Q: What does r²SCAN on HSE06 geometries give for the Si–Sr complex (Si_Zr–Sr_Zr) in monoclinic ZrO2 (charge -1, spin 1/2, about C1 symmetry, nucleus: Zr with 7 O at 2.03 to 2.24 Å, 2.21 Å from the atom with the most spin) (remark: this charge is never the stable one; the isotropic part is numerically unsure by about 3 MHz; the isotropic part lacks core polarization; in a test radical the isotropic part was over 25% off the all-electron value)?
A: The ⁹¹Zr isotropic hyperfine coupling constant is 7.24 MHz.

Task: estimate the LAK on r²SCAN geometries result for an O atom (bonded to 4 In; 3.74 Å from the defect) at an O vacancy with one H 2.7 Å away (charge -1; as H on metal; the missing O was bonded to 4 In; the metals nearest to the vacant site are In at 1.9 Å, In at 2.3 Å, In at 2.6 Å, In at 2.7 Å and In at 2.8 Å) in amorphous In-Ga-Zn oxide (In:Ga:Zn = 3:1:1) (remark: such values missed their lab check; a learned potential made the glass; it may ionize in a larger cell; metals trap two of the electrons, and in HSE06 such forms are almost never as stable as charge +1).
Answer: ¹⁷O C_Q -2.09 MHz

Q: What does r²SCAN+rVV10 + harmonic transition-state theory on rescaled rev-vdW-DF2 geometries and vibrations give for inward O diffusion at stepped Rh(211) (9.9 O/nm² (7/cell), weakest-bound adatom, surface → subsurface (≤ 2.15 Å deep), most stable site of each, rest on the surface) (remark: not checked against measurements; the slab may have a lower magnetic state; rough, as the saddle is mainly a motion of other atoms; the saddle leads to a state with another adatom moved)?
A: The log10 of the rate coefficient in 1/s at 200 °C is 0.3, the log10 of the rate coefficient in 1/s at 300 °C is 2.5 and the log10 of the rate coefficient in 1/s at 400 °C is 4.1.

Q: What does r²SCAN+rVV10 give for a t-HfO2 (101) slab in vacuum (P42/nmc, 8 cation layers) (both surfaces with 4 × (2 F in place of one O) per 45 Å² cell each, indexed to a 3.6 Å × 3.6 Å × 5.2 Å cell) (remark: not checked against measurements; it may have no barrier to the lower form; only metastable)?
A: The bulk-referenced out-of-plane strain between cation planes 1 and 2 (labeled from the higher-vacuum-level side) is 13.9 %, the bulk-referenced out-of-plane strain between cation planes 2 and 3 (labeled from the higher-vacuum-level side) is 1.9 %, the bulk-referenced out-of-plane strain between cation planes 3 and 4 (labeled from the higher-vacuum-level side) is 0.7 %, the bulk-referenced out-of-plane strain between cation planes 4 and 5 (labeled from the higher-vacuum-level side) is 0.2 % and the bulk-referenced out-of-plane strain between cation planes 5 and 6 (labeled from the higher-vacuum-level side) is 0.6 %.

Q: What does RPBE on r²SCAN+rVV10 geometries give for a short-circuited W(110)/Hf0.5Zr0.5O2(001)/W(110) capacitor with a polar Pca2_1 film (8 cation planes, ordered alloy, bcc W in-plane strained to the film, abrupt interfaces and one domain, polarization from a cubic fluorite reference pointing toward the top interface, single O atom inserted between cation planes 5 and 6 from the bottom, one per 79 Å², neutral) (remark: not checked against measurements; includes a change in the film far from the defect)?
A: The formation energy of the inserted oxygen atom relative to O2 at 0 K, uncorrected is -0.47 eV.

Q: What does LAK on r²SCAN geometries give for a Ga atom (bonded to 4 O; 3.45 Å from the defect) at an O vacancy holding one H (charge +1; as H on metal; the missing O was bonded to 1 In and 2 Ga; nearest metals Ga at 1.8 Å, Ga at 1.9 Å, In at 2.4 Å, Ga at 3.2 Å and Ga at 3.5 Å) in non-crystalline In–Ga–Zn oxide with [In]:[Ga]:[Zn] = 1:4:1 (remark: such values missed their lab check; a learned potential made the glass)?
A: The ⁷¹Ga quadrupole coupling C_Q (eQV_zz/h) is -13.6 MHz.

Q: What does PBEsol give for the band of the rock of CH2 bonded to two C (the highest in wavenumber of 5 such; one mode per cell) at the reacting site after the step O-H* + Ir(EtCp)(cod) → O-Ir(cod)* + EtCpH (cod = 1,5-cyclooctadiene) on α-cristobalite SiO2(101) with 4.9 single silanols per nm² (1.6 nm² cell) (remark: not checked against measurements; another conformer than in r2SCAN+rVV10; the product may have lower forms; rough, from few k-points)?
A: The in-plane IR intensity per cell (x + y) is 7.5 km/mol.

Q: What does r²SCAN+rVV10 give for F-substituted hydroxylated MgO(111) (13.1 bridging OH/nm² before substitution, 9.8 OH/nm² replaced) (0.92 nm² surface cell)?
A: The shift of the vacuum level from the unmodified surface, relative to the potential deep in the slab is 2.97 eV.

Q: What does RPBE on rescaled rev-vdW-DF2 geometries give for Zn on one top-plane Si site of the Si-terminated C49-TiSi2(021) surface (axis setting a < c < b) (remark: the same calculation in rev-vdW-DF2 missed its lab check on pure metals; the real surface would probably be partly covered by its own adatoms; metastable, as the impurity lies lower away from the site)?
A: The E_sub (Zn replacing Si, solid Zn and Si as references) is 0.27 eV and the energy of segregation from the corresponding site 5.4 Å deep to this site (negative if favorable) is -0.33 eV.

Task: estimate the HSE06 result for interstitial H near the SiO2/Si(001) interface (0.5 Å into the Si from interface 1, bonded to 1 O at charge +1, bonded to 1 Si at charge -1, Fermi level at the VBM of Si, against H2 molecules) (remark: one site in one model; not checked against measurements).
Answer: E_form(q = 0) 1.37 eV

Task: estimate the RPBE//rev-vdW-DF2 result for the reaction MoF6(g) + 14 SiHCl3(g) → MoSi2(s) + 21/2 SiCl4(g) + 3/2 SiF4(g) + 7 H2(g) (remark: this method missed its lab check, putting depositions too far uphill).
Answer: reaction energy without zero-point or thermal corrections -6.11 eV, reaction free energy at 200 °C with each gas at 1 bar -7.35 eV, reaction free energy at 300 °C with each gas at 1 bar -7.55 eV and reaction free energy at 400 °C with each gas at 1 bar -7.76 eV

Task: estimate the r²SCAN+rVV10//rev-vdW-DF2 result for AlHI2 adsorbed on Al-terminated Ni2Al3(10-11) (remark: the same calculation in rev-vdW-DF2 missed its lab check on binding energies).
Answer: harmonic ΔG_ads at 200 °C, 10 Pa -1.48 eV, harmonic ΔG_ads at 300 °C, 10 Pa -1.22 eV and harmonic ΔG_ads at 400 °C, 10 Pa -0.95 eV

Q: What does DD-r²SCAN give for the Na–vacancy complex (Na_Zn–V_O) in wurtzite ZnO (P63mc) (total magnetic moment 1 μB for q = 0 and 0 μB for q = -1) (remark: one charge is never the lowest (negative U); such values missed their lab check)?
A: The lattice relaxation energy in charge state 0, starting from the relaxed structure of charge state -1 is 1.19 eV, the Huang–Rhys factor on the q = 0 potential energy surface, starting from the q = -1 structure is 71, the effective mode energy in charge state 0, one-dimensional 0/-1 configuration coordinate is 14 meV, the lattice relaxation energy in charge state -1, starting from the relaxed structure of charge state 0 is 1.09 eV, the Huang–Rhys factor on the q = -1 potential energy surface, starting from the q = 0 structure is 46 and the effective mode energy in charge state -1, one-dimensional 0/-1 configuration coordinate is 20 meV.

Q: What does r²SCAN with half a core hole give for an O atom (neighbours Zn at 1.96 Å (which has 4 O), Zn at 2.02 Å (4 O), In at 2.24 Å (5 O), In at 2.26 Å (6 O)) in amorphous oxide of In and Zn in the atomic ratio 1:1 (pristine structure from quench run 6, 1 eV line broadening, absolute energy scale set by the measured peak of ZnO) (remark: such values missed their lab check; a learned potential made the glass)?
A: The E_onset (O K-edge, σ = 0.25 Mb) is 531.75 eV, the intensity-weighted mean energy of the O K-edge absorption (528–548 eV) is 538.39 eV, the O K-edge NEXAFS peak position (1st of 3) is 534.2 eV, the O K-edge XAS peak position (peak 2 of 3) is 536.0 eV and the O K-edge XAS peak energy E_peak (3rd of 3) is 537.9 eV.

Task: estimate the r2SCAN result for interstitial titanium atom at a 90° Shockley partial dislocation in Si (Fd-3m) (Burgers vector 1/6⟨112⟩, line along ⟨110⟩, glide plane (111), core structure: glide set, with the single-period reconstruction, one defect per 15.4 Å of line) (remark: this method missed its lab check; the clean core has a lower form, which was corrected for).
Answer: segregation energy to the dislocation for charge state +1, sign chosen so that positive means attraction 0.36 eV and segregation energy to the dislocation for charge state 0, sign chosen so that positive means attraction 0.61 eV

Task: estimate the optB88-vdW//rev-vdW-DF2 result for the reaction Co(acac)2(g) + 2/3 Si3H8(g) → CoSi2(s) + 6/5 CH2CCCCH2(g) + 4 CO(g) + 109/15 H2(g) (acac: acetylacetonate) (remark: this method missed its lab check, putting depositions too far uphill).
Answer: reaction energy without zero-point or thermal corrections 8.80 eV, reaction free energy at 200 °C with each gas at 1 bar 0.27 eV, reaction free energy at 300 °C with each gas at 1 bar -1.19 eV and reaction free energy at 400 °C with each gas at 1 bar -2.67 eV

Q: What does G0W0@ωB97X-D3(BJ)//ωB97X-D3(BJ) give for gaseous WOCl4(OMe2) (name: tetrachloro(dimethyl ether)oxotungsten) (remark: not checked against measurements)?
A: The IE of occupied level 19, numbered from the top with degenerate levels merged is 22.4 eV, the IE of occupied level 20, numbered from the top with degenerate levels merged is 24.4 eV, the IE of occupied level 21, numbered from the top with degenerate levels merged is 24.7 eV, the IE of occupied level 22, numbered from the top with degenerate levels merged is 25.3 eV, the IE of occupied level 23, numbered from the top with degenerate levels merged is 29.3 eV and the IE of occupied level 24, numbered from the top with degenerate levels merged is 33.2 eV.

Q: What does r²SCAN+rVV10 give for the reaction Si-O + H2S → Si-SH + H-O of one molecule with one Si-O bond in low-k organosilicate glass (SiCOH) with a 1:3 CH3:Si ratio (Si30C10O55H30 supercell) (local geometry of one site selected for a low transition state: Si–O 1.62 Å, Si–O–Si 122°, 4 O nearest neighbours at the attacked Si, 2 Si at the leaving O) (remark: this method missed its lab check on reaction energies; the glass is a bond-switching model)?
A: The product-state energy with the free molecule plus empty glass as the zero of energy (negative = more stable) is 0.47 eV.

Q: What does r²SCAN+rVV10 give for polar orthorhombic ZrO2 (space group 29) with cation-site Al at 12.5% and compensating O vacancies on 3.12% of the O sublattice ((001) film, -2% biaxial strain, one Zr28Al4O62 SQS) (remark: not checked against measurements; the polar phase is strongly distorted)?
A: The calculated E_gap (counting any defect levels) is 4.09 eV.

Q: What does PBEsol ΔSCF on r²SCAN+rVV10 geometries give for a surface Ti atom (bonded to 5 O, and to N of the adsorbate; 1.5 Å below the adsorbate-free surface's top heavy atom) beside intact adsorbed trimethyl(pyrrolidino)silane on hydroxylated (001) surface of anatase TiO2 with 4.7 terminal OH groups per nm² (θ = 0.78 nm⁻²) (remark: its lab check passed, but had no case like this; the real surface's full reconstruction is left out; its calibration, in a metal, may not carry over; at best metastable, as a reacted form is lower; less sure for a transition metal in a compound)?
A: The Ti 2p3/2 BE (vs. E_vac of the adsorbate-free surface, one-point calibration to experiment) is 462.87 eV.

Q: What does r2SCAN give for an In atom (bonded to 6 O at 2.10 to 2.52 Å) in amorphous oxide of In and Zn in the atomic ratio 1:3 (pristine, quenched model 5) (remark: such values missed their lab check, which had only other elements; a learned potential made the glass)?
A: The ¹¹⁵In quadrupole coupling C_Q (eQV_zz/h) is 115 MHz and the asymmetry ηQ of the quadrupole coupling tensor is 0.79.

Q: What does r2SCAN give for diffusion of the interstitial O along the coincidence interface of NiAl(110) with O-terminated α-quartz SiO2(0001) (15:8 surface unit cells, twist angle 30°, in-plane strain in SiO2 of 2.9% and 0.8%) (remark: this method missed its lab check; an idealized interface; some host atoms leave their sites in the lowest form)?
A: The point-defect segregation energy from bulk NiAl (negative if exothermic) is -3.38 eV.

Task: estimate the HSE06 on r²SCAN+rVV10 geometries result for polar orthorhombic (Pca21) ZrO2 with La on 9.38% of the cation sites and V on 9.38% of the cation sites (stress-free, one quasi-random Zr26La3V3O64 cell, uniform polarization reversal with oxygen crossing the cation planes, through Pbcm) (remark: the polar phase is strongly distorted).
Answer: calculated E_gap (at the transition state) 3.25 eV

Q: What does PBEsol on HSE06 geometries give for an O vacancy (charge +2; 4.3 Å into the amorphous Al2O3 from the interface; nearest its centre are O at 1.4 Å, Al at 1.9 Å and Al at 2.0 Å) in a stack of Al2O3/Si(001) (remark: atoms' shifts narrowly missed their lab check; one small model of the interface; includes a wider rearrangement of the stack; an unsure alignment)?
A: The initial-state contribution to the defect-induced Al 2p binding-energy shift of an atom 2.6 Å from the defect's center is 0.09 eV, the defect-induced initial-state O 1s binding-energy shift for one atom 2.7 Å from the defect center (lower-valued of 2 site types at that distance) is 0.10 eV, the change in O 1s binding energy on introducing the defect (initial-state model, single atom, higher in value of 2 kinds of site 2.7 Å from the defect centre) is 0.40 eV, the defect-induced initial-state Al 2p binding-energy shift for one atom 2.8 Å from the defect center (lower-valued of 2 site types at that distance) is 0.75 eV, the change in Al 2p binding energy on introducing the defect (initial-state model, single atom, higher in value of 2 kinds of site 2.8 Å from the defect centre) is 1.07 eV and the defect-induced initial-state O 1s binding-energy shift for one atom 3.1 Å from the defect center (lower-valued of 2 site types at that distance) is 0.65 eV.